Calculated properties

With phonons at Γ and the response to a field (r2SCAN), we obtain for ZnBe2Te3 in Cc an AMSET input static dielectric constant ε_0 of 9.1 and an effective POP energy of 36 meV.
With anisotropic Eliashberg theory in r2SCAN, we obtain for HoRu2Si2 in I4/mmm a T_c (anisotropic Eliashberg, r2SCAN, any SOC correction included) of 0.0 K.
Calculations on the (110) surface of Pd4Cu3Al2 in I4/mmm with PBEsol yield an electron work function of 4.90 eV.
Calculations on Sc3GaO6 in R-3 with GLLB-SC yield a computed GLLB-SC band gap of 7.73 eV.
With r²SCAN, we obtain for Dy2Mn12P7(12-30) in P-6 a surface energy σ of 1.62 J/m2.
With Boltzmann equation in r2SCAN, with Hf's mass set to 28, we obtain for HfSi2O6 in P42/mnm (temperature: 300, grain: 20, mass of: Hf, mass: 28.0) an average lattice thermal conductivity at 300 K (BTE, r2SCAN) with the atomic mass of one element changed of 11.24 W/m-K, a lattice thermal conductivity along the most conductive direction at 300 K (BTE, r2SCAN, atomic mass of one element changed) of 13.72 W/m-K, a r2SCAN BTE phonon thermal conductivity κ_ph in the direction of poorest heat conduction at 300 K, with one element assigned a different mass of 10.00 W/m-K, a ratio of maximum to minimum directional lattice thermal conductivity at 300 K from the Boltzmann transport equation with r2SCAN and an altered atomic mass for one element of 1.37, a r2SCAN BTE isotope-pure κ_ph at T = 300 K, averaged over directions, with one element assigned a different mass of 11.32 W/m-K and a mean phonon Γ/ω at 300 K (r2SCAN BTE, atomic mass of one species altered) of 2.41 %.
With r²SCAN, we obtain for Fe7Pt6(10-14) in R-3m a surface energy σ of 2.01 J/m2.
With r²SCAN, we obtain for the (10-14) surface of La4SiO2 in R-3m a surface energy σ of 0.54 J/m2.
Calculations on Ca5Si2N6 in C2/m with r2SCAN with the gap of HSE06, with independent particles yield a maximum principal index of refraction at λ = 532 nm of 2.24.
Calculations on Cu3ScSe3(11-23) in R-3 with r²SCAN yield a surface energy σ of 0.32 J/m2.
Calculations on Hf2Ti3C4 in C2/m with r²SCAN yield an imaginary part of the interband dielectric function averaged over 800–2500 nm of 18.7, a volume-normalized absorption cross-section of a small spherical particle in water, averaged over λ = 700–1350 nm of 5.4 μm² per μm³ and a volume-normalized absorption cross-section of a small spherical particle in water, averaged over λ = 400–700 nm of 12.6 μm² per μm³.
With r2SCAN, from the optical spectrum, we obtain for lacunar spinel GaNb4S8 a conduction-electron plasma energy of 1.39 eV.
With r2SCAN+rVV10 with the gap of HSE06, with independent particles, we obtain for Ag2HgGeTe3S in Cm an optical constant k of the film at 193 nm of 1.96 and an index of refraction of the film at 193 nm of 1.85.
With r²SCAN, we obtain for La2YO3 in P-3m1 a r2SCAN resistivity of a square wire of width 8 nm at 300 K, including any spin-orbit correction of 62.6 μΩ cm, a r2SCAN Drude scattering time τ of electrons at 300 K, including any SOC correction of 4.5 fs, a phonon contribution to the electrical resistivity at 77 K (Ziman formula) of 7.51 μΩ cm, a Drude plasma energy at the r2SCAN level, with any correction for the spin-orbit interaction of 4.69 eV, a phonon-limited TCR at 300 K (r2SCAN, including any SOC correction) of 0.374 % per K and a maximum-to-minimum directional resistivity ratio from r2SCAN with any spin-orbit coupling correction of 1.03.
With vdW-DF-cx, we obtain for BaMg6Zn2 in P2/m a D_calc of 3.02 g/cm^3, a formation energy with respect to competing phases of 114 meV per atom and a DOS at E_F of 0.65 per eV per atom.
Calculations on ZrSnSe4 in Imm2 with HSE06 yield a computed bandgap energy of 0.50 eV.